Computed values

TiReSi (P6̄2m, hexagonal) by r²SCAN → volume 14 A^3/atom